## heazlewoodite (trinickel disulphide), (0001) slab, 11.7 Å film
DFT (PBEsol) results
electronic density of states near the Fermi level (within about 0.2 eV): 0.767 states/eV per atom

## CdSe (Fm-3m), (001) surface, 11.3 Å film
AM05 results
electronic density of states near the Fermi level (within about 0.2 eV): 0.134 states/eV per atom